DFT results

DD-r²SCAN + one-dimensional multiphonon theory with HSE06 coupling run on wurtzite GaN, vacancy-boron pair (V_{N}–B_{Ga}), μ_tot(q = +2) = 1 μB, μ_tot(q = +1) = 0 μB, q = +1 in a metastable atomic configuration (remark: one charge is never the lowest (negative U); such values missed their lab check badly, and real capture can be far faster) finished: hole trapping cross-section at room temperature, direct multiphonon mechanism, trap charge +1 before capture = 1.5e-17 cm²